Calculated properties

At the r²SCAN+U level, TiVO4 (Cm) shows an average frequency weighted by the Ti partial VDOS of 307 1/cm, an average frequency weighted by the V partial VDOS of 320 1/cm and an average frequency weighted by the O partial VDOS of 444 1/cm.
According to r²SCAN+SOC, conduction-band electrons in Ba3Mg2Cu2Sb4 (P-3m1) (remark: The undoped crystal's own electrons and holes change the coefficient by 10 μV/K or more up to 10¹⁸ per cm³ at 300 K, up to 10¹⁹ at 600 K and up to 10²⁰ at 900 K, and the second set's often at heavier doping and lower temperature too. Those values, of which some even have their sign reversed, hang on the gap, and on giving electrons and holes the same relaxation time. r2SCAN usually makes a gap too narrow. HSE06 gives these bands a gap of 0.56 eV) has a (S²σ/τ)_max at T = 300 K of 16 ×10¹⁰ W/(m K² s), a (S²σ/τ)_max at T = 600 K of 42 ×10¹⁰ W/(m K² s) and a (S²σ/τ)_max at T = 900 K of 65 ×10¹⁰ W/(m K² s).
At the r²SCAN+SOC level, valence-band holes in Cu2ZnSiSe3S (Cm) (remark: The undoped crystal's own electrons and holes change the coefficient by 10 μV/K or more up to 10¹⁸ per cm³ at 900 K, and the second set's often at heavier doping and lower temperature too. Those values hang on the gap, and on giving electrons and holes the same relaxation time. r2SCAN usually makes a gap too narrow. HSE06 gives these bands a gap of 1.75 eV) shows a Seebeck coefficient at 600 K and a carrier concentration of 1e+18 cm⁻³ of 672 μV K⁻¹, a Seebeck coefficient at 600 K and a carrier concentration of 1e+19 cm⁻³ of 475 μV K⁻¹, a Seebeck coefficient at 600 K and a carrier concentration of 1e+20 cm⁻³ of 287 μV K⁻¹ and a Seebeck coefficient at 600 K and a carrier concentration of 1e+21 cm⁻³ of 144 μV K⁻¹.
According to r²SCAN+U, AgMnPO4 (P-1) has a shortest P–O bond length of 1.52 angstrom, a shortest Mn–O bond length of 2.08 angstrom and a shortest Ag–O bond length of 2.24 angstrom.
According to r2SCAN, Ba7Ir(BO3)6 (R-3) has a root mean square atomic displacement (Ba, ∥ c, 298 K) of 0.096 angstrom, an rms vibrational amplitude of barium in a direction perpendicular to c at 298 K of 0.100 angstrom, a root mean square atomic displacement (Ir, ∥ c, 298 K) of 0.061 angstrom, an rms vibrational amplitude of iridium in a direction perpendicular to c at 298 K of 0.072 angstrom, a root mean square atomic displacement (B, ∥ c, 298 K) of 0.084 angstrom and an rms vibrational amplitude of boron in a direction perpendicular to c at 298 K of 0.090 angstrom.
At the r2SCAN level, V2Co2GaSb (I-42d) (at 600 K) shows a frequency below which phonons contribute 50% of κL of 74 1/cm and a frequency below which phonons contribute 90% of κL of 162 1/cm.
At the r²SCAN+rVV10 and r²SCAN level, sulvanite-type Cu3VTe4 (remark: signs depend on the cell's orientation) shows a piezoelectric strain coefficient d14 of -5.9 pC/N.
At the HSE06 level, valence-band holes in NdOBr (P4/nmm) shows a Seebeck coefficient at 300 K and a carrier concentration of 1e+18 cm⁻³ of 616 μV K⁻¹, a Seebeck coefficient at 300 K and a carrier concentration of 1e+19 cm⁻³ of 420 μV K⁻¹, a Seebeck coefficient at 300 K and a carrier concentration of 1e+20 cm⁻³ of 239 μV K⁻¹ and a Seebeck coefficient at 300 K and a carrier concentration of 1e+21 cm⁻³ of 102 μV K⁻¹.
According to r²SCAN+U, beta-LiVO(PO4) (at 300 K) has a lattice contribution to the thermal conductivity parallel to a of 2.7 W/mK, a κL along b of 4.9 W/mK and a phonon thermal conductivity parallel to c of 3.4 W/mK.
At the r2SCAN level, Ba2LaCu2VO8 (P4/mmm) (remark: has imaginary modes) shows a minimum phonon frequency (negative if imaginary) of -426 1/cm.
According to r²SCAN+SOC, Cs2PtC2 (P-3m1) (remark: The undoped crystal's own electrons and holes change the coefficient by 10 μV/K or more up to 10¹⁸ per cm³ at 900 K, and the second set's often at heavier doping and lower temperature too. Those values hang on the gap, and on giving electrons and holes the same relaxation time. r2SCAN usually makes a gap too narrow. HSE06 gives these bands a gap of 1.53 eV) has an intrinsic electron or hole concentration at 600 K of 1.1e+16 cm^-3 and an intrinsic electron or hole concentration at 900 K of 4.9e+17 cm^-3.
At the r2SCAN level, CaZnGe (P-6m2) shows an a-axis resistivity at 300 K of 88 μΩ cm and a ρc(300 K) of 350 μΩ cm.